First-principles data

crystal, symmetry, functional, enthalpy of formation [eV per atom]
Ag4Cu8AuP3S16, P1, r²SCAN, -0.25
Sb1 Sc4 Te3, #194, r²SCAN, -1.31